First-principles data

freestanding (112)-oriented tetragonal HfO$_{2}$ (P42/nmc) thin film with a thickness of 8 cation layers, indices based on a 3.6 × 3.6 × 5.2 Å unit cell, -1.5% in-plane biaxial strain, no adsorbates | r2SCAN on r2SCAN+rVV10 geometries (remark: not checked against measurements) | ΔE$_{bulk}$ of the parent crystal at the same strain vs. the strain-free m-phase (P21/c): 167.3 meV per cation
free-standing Hf$_{0.5}$Zr$_{0.5}$O$_{2}$ slab (parent phase: polar orthorhombic Pca21, orientation: (111), cation layers: 5), polar axis c, Hf and Zr in alternate planes, at +3% biaxial strain, with 1 × (OH⁻ added on the positive face and H⁺ added on the negative face) per 48 Å² cell | PBEsol on r2SCAN+rVV10 geometries (remark: not checked against measurements) | ΔE$_{bulk}$ of the parent crystal at the same strain vs. the strain-free m-phase (P21/c): 118.1 meV per cation
freestanding (100)-oriented tetragonal ZrO$_{2}$ (P42/nmc) thin film with a thickness of 8 cation layers, indices based on a 3.6 × 3.6 × 5.2 Å unit cell, -1.5% in-plane biaxial strain, no adsorbates | PBEsol on r2SCAN+rVV10 geometries (remark: not checked against measurements) | ΔE$_{bulk}$ of the parent crystal at the same strain vs. the strain-free m-phase (P21/c): 85.4 meV per cation